With DFT-HSE06, we obtain for trigonal AlGeO3 (P-31m) a theoretical E_g (direct) of 5.13 eV. Calculations on trigonal Al2As2MgSe4 (P-3m1) with DFT-HSE06 yield a theoretical E_g (direct) of 1.17 eV. Calculations on tetragonal NaLiSO4 (sodium lithium sulfate) (I-4) with DFT-HSE06 yield a theoretical E_g (direct) of 8.28 eV. With DFT-HSE06, we obtain for CsBeNbO4 (F-43m) a theoretical E_g (direct) of 5.96 eV. With DFT-HSE06, we obtain for orthorhombic TiSiO4 (titanium orthosilicate) (Cmmm) a theoretical E_g (direct) of 2.67 eV. Calculations on cubic Ba3WO6 (tribarium tungstate) (Fm-3m) with DFT-HSE06 yield a theoretical E_g (direct) of 4.13 eV. Calculations on NaCaIBr2 (Cmcm) with DFT-r2SCAN yield a theoretical E_g (direct) of 4.11 eV. With DFT-HSE06, we obtain for NaBeN (P4/nmm) a theoretical E_g (direct) of 3.67 eV.